Calculated properties

monoclinic FrIBr$_6$ (#12) was studied in r²SCAN+rVV10, where its electron effective mass equals 0.39 m0.

Within r²SCAN+rVV10, orthorhombic Cs-Sc-Bi compound Cs$_3$ScBi$_2$ (#72) is found to have an electron effective mass of 0.41 m0.

Within r²SCAN, ErCu₃O₂(SeO₃)₂Cl francisite is found to have an electron effective mass of 3.70 m0.

PrHo3S6 (P21/m) was studied in r²SCAN, where its electron effective mass equals 0.71 m0.

Within r²SCAN, rhombohedral NaAlNbP$_3$O$_{12}$ (#161) is found to have an electron effective mass of 5.40 m0.

monoclinic lithium nickel rhodium oxide (Li$_2$Ni$_3$RhO$_8$) (#12) was studied in r²SCAN+U, where its electron effective mass equals 1.60 m0.

Within r²SCAN, tetragonal copper niobium vanadium selenide (Cu$_{15}$Nb$_2$V$_3$Se$_{20}$) (#111) is found to have an electron effective mass of 2.70 m0.

Rb2Pu3ZrO12 (Cm) was studied in r²SCAN, where its electron effective mass equals 6.20 m0.

LuH2Br (R-3m) was studied in r²SCAN+rVV10, where its electron effective mass equals 0.82 m0.

Within r²SCAN+U, trigonal sodium thallium uranium bromide (NaTlUBr$_6$) (#163) is found to have an electron effective mass of 23.00 m0.

barium tungstate-II was studied in r²SCAN, where its electron effective mass equals 5.70 m0.

Within r²SCAN+rVV10, monoclinic calcium silver bromide (CaAgBr$_4$) (#14) is found to have an electron effective mass of 26.00 m0.